MgZnW2O8 (No. 3), +1.2% [001] uniaxial strain by PBEsol (remark: doubtful) => hole eff. mass (directional harmonic avg.) 2.333 m_e
WMo3Te8 (No. 44), -1.5% (010) biaxial strain by LDA => hole eff. mass (directional harmonic avg.) 0.684 m_e
Al2B2N3P (No. 25), at a pressure of 2 GPa by GLLB-SC (remark: doubtful) => hole eff. mass (directional harmonic avg.) 1.021 m_e
SnHf2SiO8 (No. 35) by r2SCAN+rVV10 => hole eff. mass (directional harmonic avg.) 2.027 m_e
antifluorite Li2Te (Fm-3m) by MS2 => hole eff. mass (directional harmonic avg.) 0.497 m_e
GeSi3O8 (No. 71) by rev-vdW-DF2 => hole eff. mass (directional harmonic avg.) 1.275 m_e
SrZrO3 (No. 99) by r2SCAN (remark: doubtful) => hole eff. mass (directional harmonic avg.) 1.633 m_e
La2Y3LuO9 (No. 8) by PBE (remark: doubtful) => hole eff. mass (directional harmonic avg.) 6.622 m_e
BaSrTi2O6 (No. 123), [110]–[001] shear strain: +3% by PBEsol (remark: doubtful) => hole eff. mass (directional harmonic avg.) 1.175 m_e
Sr2CaWO6 (Pmmn) by PBEsol (remark: doubtful) => hole eff. mass (directional harmonic avg.) 1.626 m_e
ScGaO3 (No. 161), -3% [0001] uniaxial strain, lateral dimensions fixed by PBEsol (remark: doubtful) => hole eff. mass (directional harmonic avg.) 1.978 m_e
Na2La2Si3O10 (No. 139), -0.8% (001) biaxial strain by r2SCAN => hole eff. mass (directional harmonic avg.) 1.267 m_e, strain energy E_s 1.643 meV atom⁻¹, ⟨σ_∥⟩ (tension positive) -3.121 GPa
wurtzite AlN (P63mc) by PBE => hole eff. mass (directional harmonic avg.) 0.679 m_e
LiGe2N3 (No. 36), with the lattice vectors of LiSi2N3 by PBEsol => hole eff. mass (directional harmonic avg.) 0.683 m_e
Na2H4NiSe2O10 (No. 2) by PBE (remark: doubtful: the differences between the cells may be largely numerical noise or rounding) => hole eff. mass (directional harmonic avg.) 7.090 m_e
W3MoS4Se4 (Pm) by PBE+D3(BJ) => hole eff. mass (directional harmonic avg.) 0.787 m_e